DFT-r2SCAN gives the (11-20) facet of ordered AlAs0.5Sb0.5 [R3m, no. 160] (slab thickness = 8.4 Å) a specific surface energy of 0.66 J/m^2.
DFT-PBEsol gives the (001) surface of IrCoGeSi [P21] (14.1 Å film) a specific surface energy of 2.25 J/m^2.
DFT-r2SCAN gives the (100) surface of AlSb [I-4m2] (5.5 Å film) (remark: doubtful: it includes the strain energy of another functional's geometry) a specific surface energy of 0.28 J/m^2.
PET-OMAD-S (machine-learned potential) predicts that the (1 1 1) facet of face-centered cubic rhodium (slab thickness = 4.4 Å) has a specific surface energy of 2.11 J/m^2.
SevenNet-l3i5 (machine-learned potential) predicts that the (1 0 0) facet of TiMoSi2 [Pmn21, no. 31] (slab thickness = 3.9 Å) has a specific surface energy of 1.71 J/m^2.
DFT-r2SCAN gives the (10-10) facet of B4 magnesium sulfide (slab thickness = 7.0 Å) a specific surface energy of 0.61 J/m^2.
DFT-r2SCAN gives the (0 1 0) facet of SbPO4 (antimony phosphate) [P21/m, no. 11] (slab thickness = 10.9 Å) (remark: doubtful: it includes the strain energy of another functional's geometry) a specific surface energy of 0.17 J/m^2.
RPBE predicts that the (0 0 1) facet of WMo2Si6 [Immm, no. 71] (slab thickness = 9.6 Å) (remark: doubtful: it includes the strain energy of another functional's geometry) has a specific surface energy of 2.46 J/m^2.
EAM (force field) gives the (0 1 0) facet of ordered W0.6Mo0.4 [Fmmm, no. 69] (slab thickness = 4.5 Å) a specific surface energy of 2.40 J/m^2.
DFT-r2SCAN gives the (1 0 0) facet of HfNi2Si2 [I4/mmm, no. 139] (slab thickness = 3.7 Å) (remark: doubtful: it includes the strain energy of another functional's geometry) a specific surface energy of 2.22 J/m^2.
DFT-r2SCAN predicts that the (1 0 0) facet of RhGe (rhodium germanide) [Pnma, no. 62] (slab thickness = 5.7 Å) (remark: doubtful: it includes the strain energy of another functional's geometry) has a specific surface energy of 2.14 J/m^2.
PET-OMat-S (machine-learned potential) predicts that the (11-20) facet of InAlSbBi [R3m, no. 160] (slab thickness = 4.6 Å) has a specific surface energy of 0.32 J/m^2.
PET-OMat-S (machine-learned potential) predicts that the (1 1 0) facet of PdNiSi2 [P4mm, no. 99] (slab thickness = 4.6 Å) has a specific surface energy of 0.75 J/m^2.
DFT-r2SCAN gives the (0 1 0) facet of Cd2ZnSeTe2 [Imm2, no. 44] (slab thickness = 8.8 Å) a specific surface energy of 0.30 J/m^2.
AM05 gives the (10-10) facet of MgIn5 [P-62m, no. 189] (slab thickness = 10.1 Å) (remark: doubtful: it includes the strain energy of another functional's geometry) a specific surface energy of 0.45 J/m^2.
BLYP+D3(BJ) predicts that the (010) surface of RbTlTe [Pnma] (7.7 Å film) (remark: doubtful: it includes the strain energy of another functional's geometry) has a specific surface energy of 0.42 J/m^2.